one N atom replacing one O atom in a-InGaZnO₄ cooled at a rate of 3 K ps⁻¹, where the host O had one 1.99 Å bond to Zn and two bonds to In of 2.03 and 2.05 Å
functional: HSE06 (relaxed in HSE06)
remark: a learned potential made the glass; not checked against measurements, and a related check on crystals missed; one site in one model
donor level (+/0) below E_c: 1.15 eV
acceptor level (0/−) below E_c: 0.87 eV
transition level (+/−) above E_v: 1.77 eV
donor level (+/0) above E_v: 1.63 eV
acceptor level (0/−) above E_v: 1.91 eV